| formula | space group | case | method | remark | result |
|---|---|---|---|---|---|
| Zr5Mo2Ge2C6 | P6_3/mmc | - | r²SCAN | - | energy of formation -0.67 eV per atom |
| HfFeSn | F-43m | interstitial H | r²SCAN | - | change of the cell's net moment with one H atom added -0.53 μB; net moment lost on adding one H atom 0.53 μB |
| GdCuCd7Zn7Te8Se8 | Cm | - | r²SCAN+rVV10 | - | computed band gap 1.10 eV |
| MgPd5Si | P4/mmm | - | HSE | - | computed band gap 0.00 eV |
| CaHfN2 | R-3m | - | r²SCAN | - | density 7.89 g/cm³; energy above competing phases -187 meV/atom; cohesive energy 6.35 eV/atom |
| Sr4Nd4Ga3AlO16 | P1 | - | r²SCAN | or more | hole mass in the heaviest direction 50 mₑ |
| Al3TaW3N8 | P6_3/mmc | - | r²SCAN | - | energy of formation -1.00 eV per atom |
| CaMgCl4 | I4_1/a | (112)-oriented surface | r²SCAN+rVV10 | - | surface energy 0.38 J/m² |
| Ni2IrPt | P4/mmm | (103) surface | r²SCAN | - | work function 4.99 eV |
| HfTi2Au6 | Immm | - | r²SCAN | - | bulk modulus 163 GPa |
| Ba3Au(PF6)8 | Fmm2 | - | r²SCAN | - | computed band gap 1.40 eV |
| CaAs2O6 | P-31m | - | r²SCAN (on a learned potential's structures, which DFT didn't relax again where its forces were small, with any size correction from that potential's own relaxations) | - | migration barrier for interstitial H along the easiest path 1.04 eV |
| PbNiO3 | R3c | ion: O, by: vacancy, directions: 3 | a search for hops corrected in HSE06 (with a learned potential, which alone relaxed some or all structures) | here with no correction for the supercell's size | migration barrier for O by vacancies in all three directions, by HSE06 0.93 eV |
| PaNi | Cmcm | - | r²SCAN | - | energy of formation -0.32 eV per atom |
| NaAg3Th2O6 | C2/m | (110)-oriented surface | r²SCAN | - | surface energy 0.73 J/m² |
| ZnSc4Ga2GeS12 | P21 | - | r²SCAN | - | bulk modulus 36 GPa |